First-principles data

[r2SCAN+rVV10] SiMe3(NMe2) adsorbed on fluorinated MgO(111), with 13.1 bridging F per nm², associative (non-dissociative) adsorption at 1.09 nm⁻²: shortest nonbonded distance from adsorbate H to surface Mg = 3.31 Å